First-principles data

AbA-BcB-AbA-CaC-AcA-stacked 5-layer MoS2, site letters run upward through the stack, cations lowercase and anions uppercase by rev-vdW-DF2 (remark: not checked against measurements) -> electrostatic potential offset of layer 2 relative to layer 1 (averaged over each layer's atoms, layers labelled from the bottom) -51.2 mV, electrostatic potential offset of layer 3 relative to layer 2 (averaged over each layer's atoms, layers labelled from the bottom) 61.5 mV, electrostatic potential offset of layer 4 relative to layer 3 (averaged over each layer's atoms, layers labelled from the bottom) 61.5 mV, electrostatic potential offset of layer 5 relative to layer 4 (averaged over each layer's atoms, layers labelled from the bottom) -9.0 mV
N(CH3)2(ads) → CH3NCH2(ads) + H(ads) on Si-terminated RhSi(011) (MnP type, axes b < a < c) by harmonic transition-state theory on RPBE//rev-vdW-DF2 -> log₁₀ of the forward rate constant kf (s⁻¹) at 200 °C 3.4, log₁₀ of the forward rate constant kf (s⁻¹) at 300 °C 4.9, log₁₀ of the forward rate constant kf (s⁻¹) at 400 °C 6.0, common logarithm of the rate constant of the back reaction in s⁻¹ per site, at 300 °C and unit coverages 9.7
diamond (carbon), substitutional O, q = -1, S = 1/2, n_def = 1 × 10²⁰ cm⁻³, no scattering by free electrons or holes by r2SCAN + T-matrix and Boltzmann transport (remark: this method missed its lab check on dopants that give free carriers; leaves out scattering by the defect's spin or reorientation; rough, as its spin state depends on the k-points) -> average defect scattering rate of 4 THz phonons from mass contrast alone 0.0048 ns⁻¹, average defect scattering rate of 6 THz phonons from mass contrast alone 0.026 ns⁻¹, average defect scattering rate of 8 THz phonons from mass contrast alone 0.091 ns⁻¹, average defect scattering rate of 12 THz phonons from mass contrast alone 0.64 ns⁻¹, average defect scattering rate of 16 THz phonons from mass contrast alone 4.0 ns⁻¹, average defect scattering rate of 24 THz phonons from mass contrast alone 10 ns⁻¹
zincite (zinc monoxide), Si–vacancy defect pair (Si_{Zn}–V_{Zn}), defect charge +1, electron spin 1/2, point symmetry ~C1 by PBEsol on HSE06 geometries -> summed spin population Σρ(O) 0.87 electrons, summed spin population Σρ(Si) 0.00 electrons, summed spin population Σρ(Zn) 0.13 electrons
adsorbed NO on the Al-terminated γ-TiAl(110) surface by optB88-vdW//rev-vdW-DF2 (remark: the same calculation in rev-vdW-DF2 missed its lab check) -> adsorption energy E_ads (negative = bound) -3.94 eV, formation energy relative to NH3(g), H2O(g) and H2(g) 0.16 eV
InGaZnO4 (space group P2/m), W on In's site, with its cations ordered, in its lowest form at each charge by DFT-HSE06 (remark: not checked against measurements) -> relaxation volume (charge state +2, electron reservoir at the VBM) 3.0 Å^3, Ω_rel for q = +2 with EF at the conduction-band minimum 10.4 Å^3
gaseous CoO, name: cobalt monoxide by ωB97M-V//ωB97X-D3(BJ) (remark: not checked against measurements) -> vertical ionization energy 8.70 eV, AIE 8.70 eV, vertical EA 1.47 eV
(0001) face of ruthenium with 25% of its hcp hollows filled by oxygen in a 2×2 superstructure, C atom (bonded to 2 H, C and Ru; one of 2 alike) of intact adsorbed tricarbonyl(2,3-dimethylbutadiene)ruthenium, areal coverage of 0.99 per square nanometer by r2SCAN on r2SCAN+rVV10 geometries (remark: at best metastable, as a reacted form is lower) -> ground-state Bader charge of C -0.17 e, net Bader charge of the core-ionized carbon atom, core-hole charge included -1.18 e, Bader electron gain ΔN of the adsorbate in response to core ionization (overestimates the transferred charge) 0.81
reaction NiCl2* + Si* → NiCl* + SiCl* on Ni/Si-terminated NiSi(111) by rev-vdW-DF2 (remark: this method puts whole depositions too far uphill) -> ΔE of reaction with adsorbates at infinite separation -0.37 eV
mono-F-terminated Si(100)-(2×1) (one F bonded to each dimer atom), etch step (*Si)2(*SiF)SiF + H(g) → (*Si)(*SiF)SiHF + *Si• (H• breaking the Si-Si back bond), surface area of 1.18 nm² per cell by r2SCAN+rVV10 (remark: not checked against measurements) -> E(product) − E(separated reactants) -1.15 eV
H adatom on free-standing monolayer h-BN by DFT-HSE06 (remark: such sites, shapes and spins missed their lab check) -> total magnetic moment (spin only) in charge state -1 0.0 Bohr magnetons, H–B bond length to the nearest neighbor (q = -1) 1.24 Å, H Bader charge, charge state -1 -0.66 e
indium monoantimonide (space group F-43m, cubic), Cu interstitial at the (111) intrinsic stacking fault, q = +1 by r2SCAN (VASP) (remark: not checked against measurements; a relaxation didn't converge; uncertain by about 0.005 eV from the potential step across the fault) -> minimum segregation energy over sites in the planar fault, for the side of the polar fault on which the defect has the lower energy, negative if bound to the fault -0.057 eV